DFT results

We ran r2SCAN on TaWMo2 [P4/mmm, #123] and found that its DOS at E_F is 0.43 per eV per atom.

We ran HSE06 on Rb4PbU3O12 [Im-3m] and found that its calculated energy band gap is 3.5 eV.

When Cu2Sb2Se5 [C2/m, #12] is calculated with r2SCAN+rVV10, the free-carrier plasma frequency is 2.39 eV, the √⟨v_F²⟩ is 3.18 ×10⁵ m/s, the bulk resistivity × electron mean free path is 29.3 ×10⁻¹⁶ Ω m², the lowest free-carrier plasma energy is 1.70 eV, the largest intraband plasma frequency is 3.13 eV and the figure of merit ρλ along the optimal transport axis is 16.9 ×10⁻¹⁶ Ω m².

We ran r2SCAN on ScZrGe [P-62m, #189] and found that its Sc–Ge nearest-neighbor distance is 2.71 Å and its Zr–Ge nearest-neighbor distance is 2.95 Å.